Calculated properties

r²SCAN+rVV10 run on GeS₂ in non-crystalline form, reaction Ge-S + H2O → Ge-OH + H-S of one molecule with one Ge-S bond, lowest value found among bonds of this type (remark: this method missed its lab check on reaction energies; a learned potential made the glass; the attacked bond doesn't fully break) finished: ΔrE relative to the infinitely separated molecule and glass, negative if exoergic = -0.82 eV